Calculations on the Cd + Au system (two neutral atoms in free space) (lowest electronic state found, spin-unrestricted) with scalar-relativistic r2SCAN yield a net number of unpaired spins (1.6 Å apart) of 1, a net number of unpaired spins (1.8 Å apart) of 1, a net number of unpaired spins (2 Å apart) of 1, a net number of unpaired spins (2.2 Å apart) of 1 and a net number of unpaired spins (2.4 Å apart) of 1.
Calculations on nitrogen substituting for oxygen in amorphous indium zinc oxide with In:Zn = 5:1 (at an O site originally bonded to Zn at 1.97 Å, Zn at 2.01 Å, In at 2.16 Å, In at 2.18 Å) with DD-PBE0 (remark: a learned potential made the glass; not checked against measurements, and a related check on crystals missed; one site in one model) yield a reaction energy of filling the O vacancy (negative if favourable) (from ½N2, charge 0 when empty and -1 when filled, Fermi level at the conduction band minimum) of 0.11 eV and a reaction energy of filling the O vacancy (negative if favourable) (from ½N2, charge +2 when empty and -1 when filled, Fermi level at the conduction band minimum) of 0.83 eV.
With harmonic transition-state theory on r2SCAN+rVV10//rev-vdW-DF2, we obtain for WOCl3* dissociation to WCl3* + O* at the (110) surface of tungsten (remark: the same calculation in rev-vdW-DF2 missed its lab check on barriers; the saddle has no imaginary mode on a rigid slab; further bonds break past the saddle) a log10 of the forward rate constant in s⁻¹ (200 °C) of 6.9, a log10 of the forward rate constant in s⁻¹ (300 °C) of 7.9, a log10 of the forward rate constant in s⁻¹ (400 °C) of 8.6 and a log10 of the backward rate constant in s⁻¹ (300 °C, per site at unit coverages) of 3.8.
With ωB97M(2)//PBE0-D3(BJ), we obtain for the gas-phase reaction Si(CH3)3(N(CH3)2) → SiH(CH3)3 + CH3NCH2 (remark: the same calculation in ωB97M-V missed its lab check on main-group barriers) an activation enthalpy at 298 K (one step) of 343.4 kJ/mol.
With B2GP-PLYP-D3(BJ)//ωB97X-D3(BJ), we obtain for gaseous Ru(CO)3(py) (name: tricarbonyl(pyridine)ruthenium) (remark: not checked against measurements) a vertical ionization energy of 7.68 eV, an adiabatic ionization energy of 6.82 eV, a vertical electron affinity of 0.56 eV, an adiabatic electron affinity of 0.96 eV and an anion vertical detachment energy of 1.10 eV.
With rev-vdW-DF2, we obtain for gaseous Ga2(C4H11N2)2(Me)4 (C4H11N2 has SMILES CC(C)(C)N[NH-]) (from the crystal with space group Pca21, 4 formula units per primitive cell, an ordered model of a disordered crystal) a dipole moment of 0.13 D, a mean Ga-C bond length of 1.976 Å and a mean Ga-N bond length of 2.046 Å.
Calculations on P solute at the (11-24)[1-100] symmetrical tilt grain boundary in hcp Ru (one solute atom per 0.65 nm²) with RPBE (remark: only its sign in r2SCAN was checked against measurements) yield a Rice-Wang change in the work of separation per solute atom (negative if embrittling) (solute at its most stable site on either fracture surface) of -1.07 eV.
Calculations on a Cu-on-N substitution (Cu(N)) in TaN (tantalum nitride) (P-6m2) (rich limits set by the pure elements or spontaneous vacancies, ignoring other compounds) with RPBE on r2SCAN geometries (remark: not checked against measurements; may not be converged with the cell's size) yield a solution energy (Ta-rich, Cu from bulk Cu) of 6.09 eV and a solution energy (N-rich, Cu from bulk Cu) of 7.98 eV.
With r2SCAN ΔSCF on r2SCAN+rVV10 geometries, we obtain for an N atom (bonded to 2 C and Zr, and to Mg of the surface; one of 3 alike) of intact adsorbed ZrCp(NMe2)3 on clean MgO(100) (coverage 0.71 per nm²) (remark: not checked against measurements; a bond of the surface opens) a core-level N 1s binding-energy shift (relative to N bonded to 2 C and Zr in gaseous ZrCp(NMe2)3) of -0.59 eV, an initial-state part of the N 1s shift (relative to N bonded to 2 C and Zr in gaseous ZrCp(NMe2)3) of 0.16 eV and a final-state (screening) part of the N 1s shift (relative to N bonded to 2 C and Zr in gaseous ZrCp(NMe2)3) of -0.75 eV.
With PBEsol + transition-state theory with r2SCAN vibrations, we obtain for the Si vacancy on the Si/Ti-terminated (001) surface of FeB-type TiSi (ideal cut, lowest-energy termination) (remark: the same calculation in r2SCAN missed its lab check on pure metals' adatoms; this ideal face wouldn't be stable in equilibrium) a log10 of the defect's own diffusion coefficient in cm²/s at 300 °C (along [010]) of -21.0, a log10 of the surface mass-transport diffusivity δD in cm³/s at 100 °C (along [010], stoichiometric crystal) of -59.0, a log10 of the surface mass-transport diffusivity δD in cm³/s at 300 °C (along [010], stoichiometric crystal) of -41.4 and a log10 of the surface mass-transport diffusivity δD in cm³/s at 400 °C (along [010], stoichiometric crystal) of -36.5.
With r2SCAN+rVV10, we obtain for wurtzite ZnO with 16.7% Be on the cation sublattice (stress-free, one quasi-random Zn40Be8O48 cell, single domain) (remark: not checked against measurements) a piezoelectric constant e33 of 1.21 C/m², a piezoelectric constant e31 of -0.62 C/m², a piezoelectric constant e15 of -0.48 C/m² and a piezoelectric constant e31,f of a clamped film of -1.20 C/m².
Calculations on a Sc-on-Ga substitution (Sc(Ga)) in alpha-gallium oxide (R-3c) with DD-RSH-CAM (remark: this charge state isn't settled) yield a distance from the Sc atom to its nearest neighbour, O (charge +2) of 1.94 Å, a displacement of the Sc atom from the lattice site (charge +2) of 0.23 Å, a distance from the Sc atom to its nearest neighbour, O (charge 0) of 2.01 Å and a displacement of the Sc atom from the lattice site (charge 0) of 0.03 Å.
With r2SCAN+rVV10, we obtain for a parallel bilayer of WSe2 in AbA BcB stacking (under a vertical pressure of 2 GPa, sites lettered from the bottom, anions in capitals) (remark: not checked against measurements) an electron transfer from the lower layer to the upper of 2.37 ×10¹² cm⁻².
With B2GP-PLYP-D3(BJ)//ωB97X-D3(BJ), we obtain for the gas-phase electron–ScFCl2 collision process yielding the ScFCl⁺ fragment ion, a neutral Cl atom and 2 free electrons (remark: not checked against measurements) a thermochemical threshold energy at 0 K of 12.33 eV.
With ωB97M-V//r2SCAN+rVV10, we obtain for the reaction O-H* + AlMe2(OiPr) → O-AlMe(OiPr)* + CH4 (AlMe2(OiPr) = isopropoxodimethylaluminium) at a full inhibitor layer of acetic acid (bound by AcOH + OH* → C2H3O2* + H2O; 3.4 per nm²) on amorphous SiO2 with 4.1×10¹⁴ OH/cm² (1.45 nm² cell) (remark: not checked against measurements; one patch of a glass that a learned potential made; the separated products may be too high; the slab has a lower form) a reaction energy (from the separated reactants to the separated products) of -2.46 eV.
With r2SCAN with semicore states, we obtain for a Ga atom (bonded to 4 O at 1.82 to 1.86 Å) in amorphous In-Ga oxide (In:Ga = 1:1) (defect-free, quenched sample 3) (remark: such values missed their lab check; a learned potential made the glass) a quadrupole coupling C_Q of ⁷¹Ga of 14.8 MHz.